Simulation summary

[RPBE//r2SCAN+rVV10] SiO2(101) surface in the α-cristobalite phase with a silanol number of 4.9 OH/nm² (single silanols), etch step (*O)3Sn(OH) + HF(g) → (*O)3SnF + H2O(g) (HF replacing OH; Sn in place of the reacting Si atom), 1.63 nm² cell (remark: r2SCAN+rVV10 missed its lab check on barriers; a higher saddle may lie on the way; the saddle covers only a later part of the step): activation barrier (from the start of the path) = 0.15 eV, transition-state energy (relative to the separated reactants) = -0.39 eV, overall barrier (largest rise from any state to a later one, desorption included) = 0.36 eV